Computed values

crystal & case & method & remark & initial-state O 1s chemical shift referenced to the substrate signal [eV] \\
\hline
low-cristobalite SiO$_2$ (101) facet terminated by single silanols at 4.9/nm² & O atom (in C3H11AlNO3; bonded to O and Al; accepting an H bond from O) of the adsorbed product of the step O-AlH2(NMe3)* + O3 → O-AlH(NMe3)(OOOH)* (earlier: AlH3(NMe3) binds at O-H and loses H as H2), coverage 0.61 per nm² & r2SCAN ΔSCF on r2SCAN+rVV10 geometries & its lab check passed, but had no case like this; the product may have lower forms & 1.32 \\